{"compound": "cubic antiperovskite Ca3GeO", "system": "biaxially strained by +1% in the (001) plane", "method": "HSE12s", "energy at which optical absorption first reaches 10 per micrometre [eV]": 1.205, "R at 589 nm [%]": 34.25, "real part of the complex refractive index at 589 nm": 3.343, "extinction coefficient k at 589 nm": 1.215, "real part of the complex refractive index at 193 nm": 1.169, "extinction coefficient k at 193 nm": 1.469}